Within DFT-r2SCAN, Ag8Ge [C2/m] is found to have a unit-cell parameter a of 9.601 Å, a b of 8.661 Å, a lattice constant c of 4.147 Å, a mass density of 9.981 g/cc, a mean nearest-neighbour distance of 2.885 Å and an average distance d_avg from Ge to the 12 nearest atoms of 2.901 Å. Ag1 As5 Ba8 [I4̄, no. 82] was studied in DFT-r2SCAN, where its unit-cell parameter a equals 10.06 Å and its lattice constant c equals 9.981 Å. Pd3 Se1 [Cmcm, no. 63] was studied in DFT-r2SCAN, where its unit-cell parameter a equals 7.675 Å, its b equals 5.587 Å, its lattice constant c equals 6.216 Å, its mass density equals 9.923 g/cc, its mean nearest-neighbour distance equals 2.438 Å and its shortest interatomic distance equals 2.413 Å. Within r²SCAN+D3(BJ), Ge1 S1 Se3 Sn1 [C2/m, no. 12] is found to have a unit-cell parameter a of 25.35 Å, a b of 3.674 Å and a lattice constant c of 6.347 Å. Rh_Ir in Ir1 Mg1 P1 [P2₁/c, no. 14] (substituted fraction x = 1/8) was studied in DFT-r2SCAN, where its unit-cell parameter a equals 5.340 Å, its b equals 5.169 Å, its lattice constant c equals 7.488 Å, its average distance from the dopant site to its 3 nearest neighbors equals 2.302 Å and its change in average atomic volume equals -0.233 %. Within DFT-r2SCAN, Sn_In in In1 N4 Sc1 Y2 [C2/m, no. 12] (substituted fraction x = 1/4) is found to have a unit-cell parameter a of 21.97 Å, a b of 3.356 Å, a lattice constant c of 5.791 Å, an average distance from the dopant site to its 6 nearest neighbors of 2.313 Å and a change in average atomic volume of -0.471 %. Within DFT-PBEsol, a (10-10) film of Ca3 Ga3 Ge2 Mn1 (thickness t ≈ 12 Å (ordered-cell indices)) is found to have a unit-cell parameter a of 4.257 Å, a b of 6.958 Å, a mean nearest-neighbour distance of 2.753 Å and a thickness between the outermost atoms of 11.04 Å. Within r²SCAN+D3(BJ), Se_S (site 2 of 3) in Pd1 S6 Ta2 [C2/m, no. 12] (substituted fraction x = 1/18) is found to have a unit-cell parameter a of 11.90 Å, a b of 3.283 Å, a lattice constant c of 10.04 Å, an average distance from the dopant site to its 3 nearest neighbors of 2.546 Å and a change in average atomic volume of 1.156 %.